Calculated properties

When the reaction Al(CF3COO)3* → Al vacancy + Al(CF3COO)3(g) at a top Al atom (originally bonded to 5 F) on α-AlF3(01-12) at its fivefold site (1.92 nm² cell) is calculated with RPBE//r2SCAN+rVV10 (remark: not checked against measurements; a state may be metastable), the desorption energy of the etch product is 1.47 eV.
We ran ωB97M-V//r2SCAN+rVV10 on the reaction Zr(acnac)2* + 2 F* → Zr vacancy + ZrF2(acnac)2(g) (acnac = 4-iminopent-2-en-2-olate) at a top Zr atom (originally bonded to 6 F; already out on the surface, 6.4 Å from its lattice site) on fluorinated (-111) facet of m-ZrO2 carrying 18.0 F per square nanometre (reconstructed surface, 1.33 nm² cell) (remark: not checked against measurements; includes a rearrangement of the surface; the surface has many rebuilt forms, and lower ones may exist; the surface is metastable, as it has a lower form) and found that its desorption energy of the etch product is 4.14 eV.